Calculated properties

At the LDA+SOC level, orthorhombic Ir3Rh3Pt2Al8 [#42] (Fmm2 ordering, 71% unlike pairs) (remark: doubtful: it includes the strain energy of another functional's geometry) shows a total energy minus that of the Fmm2 configuration in which 57% of pairs are unlike of -4.384 meV atom⁻¹.